Computed values

formula & system & method & remark & result \\
\hline
α-cristobalite SiO$_2$(101) with 4.9 ≡Si-OH per nm² (one OH per surface Si bearing it) & etch step (*O)2(*S)SiF + HF(g) + NH3(g) → (*O)(*S)SiF2 + *OH + NH3(g) (HF breaking the Si-O back bond, with NH3 as the proton's relay; S in place of one of the site's O neighbours), 1.63 nm² surface cell & RPBE//r²SCAN+rVV10 & r2SCAN+rVV10 missed its lab check on barriers; a better way to the gas may need less; a higher saddle may lie on the way; the saddle covers only a later part of the step & effective activation energy E$_a$,eff (largest uphill climb from any state to a later one, desorption included) 1.39 eV \\
carbon in-diffusion at Mo(111) & 1.9 C atoms per nm², from the lowest-energy adsorption site to the lowest-energy subsurface site at depth ≤ 2.15 Å & rev-vdW-DF2 & this method missed its lab check & overall activation barrier E$_a$ (not ZPE-corrected) 2.29 eV; ZPE correction to E$_a$ 0 eV; pre-exponential factor at 300 °C 5.5e+12 s⁻¹ \\
inward diffusion of H at the stepped Rh(211) surface & the most weakly bound atom of an adsorbed layer of 9.9 H atoms/nm² (7 per cell), with the others left on the surface, from its most stable site up to 2.15 Å deep to that 2.15 to 4.3 Å deep & BEEF-vdW on rescaled rev-vdW-DF2 geometries & not checked against measurements & overall activation barrier E$_a$ (not ZPE-corrected) 0.44 eV \\